Q: What does r2SCAN+rVV10 give for a free-standing (011) film of 8 cation layers cut from polar orthorhombic (Pca21) Hf0.5Zr0.5O2 (polar axis c, Hf and Zr in alternate planes, with 4 H2O taken up on each face and 1 × (H⁺ taken off on the positive face and H⁺ added on the negative face) per 37 Å² cell) (remark: not checked against measurements)?
A: The Δd_1,2/d_bulk (cation layers counted from the positive-polarization face) is 0.7 %, the Δd_2,3/d_bulk (cation layers counted from the positive-polarization face) is -1.3 %, the Δd_3,4/d_bulk (cation layers counted from the positive-polarization face) is 0.0 %, the Δd_4,5/d_bulk (cation layers counted from the positive-polarization face) is -0.3 %, the Δd_5,6/d_bulk (cation layers counted from the positive-polarization face) is -0.2 % and the Δd_6,7/d_bulk (cation layers counted from the positive-polarization face) is 0.9 %.